Compound  Space group  System  Functional  Remark  Result
Ir$_{3}$RhY$_{4}$  P4/mmm  -  DFT-r2SCAN  -  shear modulus 44.5 GPa; E 120 GPa; Poisson's ratio ν 0.35; density 10.8 g/cm^3; bulk modulus (K) 132 GPa; Ranganathan–Ostoja-Starzewski anisotropy index 0.22
zincblende HgS  -  -  HSE06 + spin-orbit coupling  -  intrinsic S at 300 K -481 uV/K; intrinsic S at 600 K -217 uV/K; intrinsic S at 900 K -137 uV/K
CoLa$_{2}$Pt  Amm2  -  DFT-r2SCAN  -  η$_{Q}$(Co) 0.07; zz component of the Pt electric-field-gradient tensor in its principal axis system 18.0 ×10²¹ V/m²; η$_{Q}$(Pt) 0.91
P6$_{3}$mc PbI$_{2}$(0001) [4H polytype]/F-43m GaP(111)B junction  -  -  r2SCAN+rVV10 with HSE06 band edges  this method missed its lab check  electron barrier from the substrate into the film -2.24 eV
BeO  P63mc  F migration by the vacancy mechanism, wurtzite, on O's site, paired with a vacancy of O, charge +1  DFT-r2SCAN  only the highest hops were relaxed with spin polarisation  migration energy along at least the [1 2 0] direction 4.62 eV
BiCaFS$_{2}$  P4/nmm  -  r2SCAN shifted to the HSE06 gap + spin-orbit coupling  -  direct-transition absorption onset at α = 10 × 10⁴ cm⁻¹ 1.41 eV; direct optical absorption coefficient α at λ = 589 nm 43 per μm
Ba$_{2}$CrO$_{6}$Zr  I4/mmm  -  r2SCAN + spin-orbit coupling  -  magnetic anisotropy constant K -0.25 MJ/m³; magnetocrystalline anisotropy energy -0.20 meV per magnetic atom
H$_{6}$NaRuY  F-43m  at 300 kelvin  DFT-r2SCAN  -  percentage of the inverse lifetime of heat-carrying phonons due to four-phonon collisions 29; percentage contribution of tunneling to thermal conductivity 1
AlFeIrNb  F-43m  Ir-193 Mossbauer data  DFT-r2SCAN  -  Ir Mössbauer ΔE$_{Q}$ -0.24 mm/s; zz component of the Ir electric-field-gradient tensor in its principal axis system -1.54 ×10²¹ V/m²; η$_{Q}$(Ir) 0.00
GaMnPtRh  Pmmm  -  r2SCAN + spin-orbit coupling  -  orbital moment per Mn atom (M ∥ c) 0.022 μB; orbital magnetic moment of manganese with spins along the a axis 0.029 μB
β-Ga$_{2}$O$_{3}$  -  Ge-vacancy pair (GeGa–VO)  DFT-r2SCAN  Ge_Ga–v_O(+3) is lower with its parts further apart  pair binding energy for (Ge$_{Ga}$-V$_{O}$)$^{3+}$ from Ge$_{Ga}^{1+}$ + V$_{O}^{2+}$ (isolated defects minus complex) -0.80 eV
Ba$_{3}$Li$_{4}$Sb$_{4}$  Immm  -  HSE06 + spin-orbit coupling  -  intrinsic S at 600 K -3 uV/K; intrinsic S at 900 K -6 uV/K